First-principles data

Boltzmann equation in r2SCAN predicts that Ga2Si2O7 (space group C2/c, No. 15) (temperature: 450, grain: 33) has a Tr(κL)/3 at 450 K from DFT (r2SCAN) and the Boltzmann transport equation of 7.95 W/m-K, a r2SCAN BTE mode-averaged phonon linewidth normalized by frequency at 450 K of 2.01 %, an off-diagonal share of the lattice thermal conductivity at 450 K from r2SCAN Boltzmann transport of 6.92 % and a κl,avg at T = 450 K and grain size d = 33 nm from r²SCAN Boltzmann transport calculations of 3.49 W/m-K.